Simulation summary

Compound	Symmetry	Case	Functional	Remark	Result
t-ZrO2 (101) slab in vacuum (P42/nmc, 6 cation layers)	-	indexed on a 3.6 × 3.6 × 5.2 Å cell, with 2 H2O taken up on each face, doped with 2 La for Zr and 1 O vacancy per 45 Å² cell, dopants in the second cation layer	r2SCAN+rVV10	this method missed its lab check; includes a lasting rearrangement of the host	dopant segregation energy (mid-film reference, negative when segregation is favored) -0.301 eV per La
niobium boride NbB2	P6/mmm, no. 191	La atom occupying a Nb lattice site (La_Nb)	RPBE on r2SCAN geometries	not checked against measurements	solution energy of La relative to bulk La and bulk Nb 3.68 eV
H loss from Si3H8* to give SiH3SiH2SiH2* and H* on the Si-terminated (110) facet of Mo3Si already carrying 17.0 O adatoms per nm²	-	lateral cell area: 1.35 nm²	rev-vdW-DF2	this method missed its lab check on clean surfaces' barriers; the layer has a lower arrangement that the search missed; the surface itself rearranges; counts from the reactant's rearranged layer; the top may be too high, as its layer is in a higher form than the reactant's; the search may have missed a lower arrangement of the layer; may include a further rebuilding of the surface; a lower path, on which other bonds change too, may exist; it binds differently on the clean surface	ΔE_TS relative to the clean surface (gas-phase reference for both) 2.49 eV
*BHN(C(CH3)(NCH3))(CH3) → *Me-amd + *BH over Co(0001)	-	Me-amd: N,N'-dimethylacetamidinate	harmonic transition-state theory on RPBE//rev-vdW-DF2	-	decadic logarithm of the forward rate coefficient in s⁻¹ at 200 °C 7.3; decadic logarithm of the forward rate coefficient in s⁻¹ at 300 °C 8.5; decadic logarithm of the forward rate coefficient in s⁻¹ at 400 °C 9.3; log10 of the backward rate constant in site⁻¹ s⁻¹ at 300 °C and unit coverages 8.3
amorphous InGaZnO_x (In/Ga/Zn molar ratio 1/1/2)	-	In atom (bonded to 6 O; 3.02 Å from the defect) at interstitial H (charge -1; as H on metal; nearest metals Zn at 1.8 Å, Zn at 1.8 Å, Zn at 2.5 Å, Zn at 2.7 Å and In at 3.0 Å)	HSE06 on r2SCAN geometries	such values missed their lab check, which had only other elements; a learned potential made the glass; usually not the lowest form at this charge; the sign means little, as η is near 1	QCC C_Q for In-115 166 MHz
O vacancy with added S near the amorphous La2O3/amorphous SiO2 interface	-	1.8 angstroms inside the La2O3 (amorphous) from interface 1	HISS	one site in one model; a metastable level in HSE06; the glass itself may hold the carrier; includes a wider rearrangement of the stack; its depth differs with its charge; a broken-symmetry spin state; the same calculation in HSE06 missed its lab check	thermodynamic charge-state transition energy (-1/-2) measured from the valence band top of amorphous La2O3 5.20 eV
monolayer of MoS2, then modified (S replaced by O: 2.9 per nm²)	-	recoil ejection of MoO2 from the surface, kick along the outward normal to the group MoO2 as a whole with ligands that it shared with its neighbours, which has 4 Mo-S and 4 O-Mo bonds to the surface and whose Mo lies 1.66 Å below the highest atom, 1.40 nm² cell at 0 K	PBEsol on r2SCAN geometries	not checked against measurements	unrelaxed binding energy of MoO2 (cost of removal as a neutral unit, all atoms fixed) 17.68 eV
step 1,3-cyclohexadiene* → cyclo[CH2CHCHCHCHCH]* + H* on Mo(110) bearing a precoverage of 10.7 O atoms per nm²	-	1.12 nm² cell, chd: 1,3-cyclohexadiene	harmonic transition-state theory on rev-vdW-DF2	this method missed its lab check on clean surfaces' barriers; the layer rearranges into a higher form than its reference, and a lower one may exist; the layer has a lower arrangement that the search missed; may be too fast, as any rise to the separated fragments isn't counted	decadic logarithm of the forward rate coefficient in s⁻¹ at 200 °C 10.4; decadic logarithm of the forward rate coefficient in s⁻¹ at 300 °C 10.8; decadic logarithm of the forward rate coefficient in s⁻¹ at 400 °C 11.1